Task: estimate the r2SCAN + SOC result for hole-type charge carriers in potassium palladium carbide K₂PdC₂ (#164).
Answer: Seebeck coefficient at 300 K (doping 1e+18 per cm³) 718 μV/K, Seebeck coefficient at 300 K (doping 1e+19 per cm³) 520 μV/K, Seebeck coefficient at 300 K (doping 1e+20 per cm³) 321 μV/K and Seebeck coefficient at 300 K (doping 1e+21 per cm³) 120 μV/K

Task: estimate the HSE06 + SOC result for hole-type charge carriers in potassium tin chloride KSn₂Cl₅ (#140).
Answer: Seebeck coefficient at 300 K (doping 1e+18 per cm³) 654 μV/K, Seebeck coefficient at 300 K (doping 1e+19 per cm³) 456 μV/K, Seebeck coefficient at 300 K (doping 1e+20 per cm³) 260 μV/K and Seebeck coefficient at 300 K (doping 1e+21 per cm³) 79 μV/K

Q: What does r2SCAN + SOC give for holes in Ca3SiO4Br2 (P-1)?
A: The Seebeck coefficient at 300 K (doping 1e+18 per cm³) is 647 μV/K, the Seebeck coefficient at 300 K (doping 1e+19 per cm³) is 449 μV/K, the Seebeck coefficient at 300 K (doping 1e+20 per cm³) is 255 μV/K and the Seebeck coefficient at 300 K (doping 1e+21 per cm³) is 92 μV/K.

Q: What does HSE06 + SOC give for hole-type charge carriers in enargite-type Cu₃PS₄?
A: The Seebeck coefficient at 300 K (doping 1e+18 per cm³) is 524 μV/K, the Seebeck coefficient at 300 K (doping 1e+19 per cm³) is 329 μV/K, the Seebeck coefficient at 300 K (doping 1e+20 per cm³) is 162 μV/K and the Seebeck coefficient at 300 K (doping 1e+21 per cm³) is 68 μV/K.

Q: What does r2SCAN + SOC give for electrons in Sr2TaN3 (C2/c)?
A: The Seebeck coefficient at 300 K (doping 1e+18 per cm³) is -660 μV/K, the Seebeck coefficient at 300 K (doping 1e+19 per cm³) is -462 μV/K, the Seebeck coefficient at 300 K (doping 1e+20 per cm³) is -269 μV/K and the Seebeck coefficient at 300 K (doping 1e+21 per cm³) is -96 μV/K.

Q: What does r2SCAN + SOC give for hole-type charge carriers in iron selenide FeSe₂ (#205) (remark: The undoped crystal's own electrons and holes change the coefficient by 10 μV/K or more up to 10¹⁸ per cm³ at 300 K, up to 10²⁰ at 600 K and up to 10²¹ at 900 K, and the second set's often at heavier doping and lower temperature too. Those values, of which some even have their sign reversed, hang on the gap, and on giving electrons and holes the same relaxation time. r2SCAN usually makes a gap too narrow. HSE06 gives these bands a gap of 1.55 eV; The holes are so heavy that they may hop rather than move in bands, which the calculation assumes)?
A: The Seebeck coefficient at 300 K (doping 1e+18 per cm³) is 842 μV/K, the Seebeck coefficient at 300 K (doping 1e+19 per cm³) is 658 μV/K, the Seebeck coefficient at 300 K (doping 1e+20 per cm³) is 461 μV/K and the Seebeck coefficient at 300 K (doping 1e+21 per cm³) is 269 μV/K.

Q: What does HSE06 + SOC give for holes in wurtzite MgTe (P63mc)?
A: The Seebeck coefficient at 300 K (doping 1e+18 per cm³) is 547 μV/K, the Seebeck coefficient at 300 K (doping 1e+19 per cm³) is 350 μV/K, the Seebeck coefficient at 300 K (doping 1e+20 per cm³) is 165 μV/K and the Seebeck coefficient at 300 K (doping 1e+21 per cm³) is 46 μV/K.

Q: What does HSE06 + SOC give for holes in Ba3Mg2Cu2P4 (P-3m1)?
A: The Seebeck coefficient at 300 K (doping 1e+18 per cm³) is 463 μV/K, the Seebeck coefficient at 300 K (doping 1e+19 per cm³) is 268 μV/K, the Seebeck coefficient at 300 K (doping 1e+20 per cm³) is 88 μV/K and the Seebeck coefficient at 300 K (doping 1e+21 per cm³) is 26 μV/K.

Q: What does r2SCAN + SOC give for free carriers (electrons) in strontium lanthanum tantalum oxide Sr₂LaTa₃O₁₁ (#71)?
A: The Seebeck coefficient at 300 K (doping 1e+18 per cm³) is -589 μV/K, the Seebeck coefficient at 300 K (doping 1e+19 per cm³) is -393 μV/K, the Seebeck coefficient at 300 K (doping 1e+20 per cm³) is -214 μV/K and the Seebeck coefficient at 300 K (doping 1e+21 per cm³) is -79 μV/K.

Task: estimate the HSE06 + SOC result for holes in Sb2S3 (R-3m).
Answer: Seebeck coefficient at 300 K (doping 1e+18 per cm³) 460 μV/K, Seebeck coefficient at 300 K (doping 1e+19 per cm³) 273 μV/K, Seebeck coefficient at 300 K (doping 1e+20 per cm³) 156 μV/K and Seebeck coefficient at 300 K (doping 1e+21 per cm³) 67 μV/K

Task: estimate the r2SCAN + SOC result for hole-type charge carriers in sillenite Bi₁₂TiO₂₀.
Answer: Seebeck coefficient at 300 K (doping 1e+18 per cm³) 622 μV/K, Seebeck coefficient at 300 K (doping 1e+19 per cm³) 424 μV/K, Seebeck coefficient at 300 K (doping 1e+20 per cm³) 232 μV/K and Seebeck coefficient at 300 K (doping 1e+21 per cm³) 78 μV/K

Q: What does HSE06 + SOC give for free carriers (electrons) in zirconium molybdenum oxide ZrMo₂O₈ (#164)?
A: The Seebeck coefficient at 300 K (doping 1e+18 per cm³) is -561 μV/K, the Seebeck coefficient at 300 K (doping 1e+19 per cm³) is -366 μV/K, the Seebeck coefficient at 300 K (doping 1e+20 per cm³) is -192 μV/K and the Seebeck coefficient at 300 K (doping 1e+21 per cm³) is -69 μV/K.